First-principles data

Crystal & System & Theory & Remark & E$_{vac}$ − E$_{VBM}$ at the surface with the higher E$_{vac}$ [eV] & Ionisation potential referenced to the lower of the two faces' vacuum levels [eV] & χ (face with higher E$_{vac}$) [eV] & Electron affinity of the surface with the lower vacuum level [eV] & Calculated bandgap (counting any surface states) [eV] \\
\hline
a free-standing (111) film of 5 cation layers cut from cubic P-43m HfO2 & with 2 H2O taken up on each face per 44 Å² cell & r2SCAN+rVV10 & not checked against measurements; the film left that phase as it relaxed, and what it became depends on the search; sensitive to the arrangement of H; the k-mesh can miss a band edge & 6.92 & 5.76 & 3.10 & 1.93 & 3.83 \\